Calculated properties

wurtzite silicon carbide by PBEsol -> cell length a 3.076 angstrom, c 5.048 angstrom, density 3.220 g/cm3, average nearest-neighbor distance 1.883 angstrom, mean Si–neighbor distance (4 nearest neighbors) 1.887 angstrom; vs expt.: a = 3.076, c = 5.058 Å (2H), density = 3.2 g/cm³ (2H wurtzite, single crystal, X-ray density, X-ray diffraction)
Sc5Al2N7 [R-3m, no. 166] by PBE -> cell length a 3.116 angstrom, c 53.09 angstrom
Se (selenium) [P3121, no. 152], at a (0001) biaxial strain of +3% by PBE+D3(BJ) -> cell length a 4.183 angstrom, c 5.049 angstrom; vs expt.: unstrained Se (P3121): a = 4.36, c = 4.95 Å (298 K, crystalline)
Na2HCl [R-3m, no. 166], (0001) biaxial strain ε = -0.8% (a {111} plane of the underlying cubic structure) by PBEsol -> cell length a 3.692 angstrom, c 18.39 angstrom